Computed values

We ran rev-vdW-DF2 on PdTa2S4Te2 [No. 12] and found that its E_form is -0.8 eV/atom. When MgGa5 [No. 12] is calculated with MACE-MPA-0 (machine-learned potential), the E_form is -0.1 eV/atom. When YNi3Si2 [P63/mmc] is calculated with r2SCAN meta-GGA, the E_form is -0.8 eV/atom. When HgZnSe2 [I-42d] is calculated with DFT-LDA (remark: doubtful: it includes the strain energy of another functional's geometry), the E_form is -0.4 eV/atom.